Simulation summary

1. W(110), with half a layer of O in threefold hollows (2×1) versus amorphous Si3N4 with 4.3 NH2 and 4.3 NH per nm², initial uptake of MoF6 with no inhibitor, precursor pressure at the surface 10 Pa: transition-state theory on r2SCAN+rVV10 (no better than guessing on published processes) (remark: this method missed its lab check on sticking probabilities; first steps on ideal surfaces, not a film's selectivity; one patch of a glass that a learned potential made; the slab has a lower form; this approach missed its lab check on selectivity) log10 of the uptake rate on O-covered W over that on Si3N4 (250 °C) 0.2